DFT results

formula & symmetry & case & theory & total magnetic moment per atom [μ_B/atom] \\
\hline
NaMnCl3 & R-3 & (10-11) surface, 10.8 Å film & MGGAC & 1.00 \\